orthorhombic LaScO3 (space group Pnma, no. 62); BEEF-vdW; E_form -3.58 eV/atom
rock-salt NaF, structure from r2SCAN relaxation; QSGW with the vertex; theoretical band-gap energy 13.07 eV; vs experiment: band gap = 11.5 eV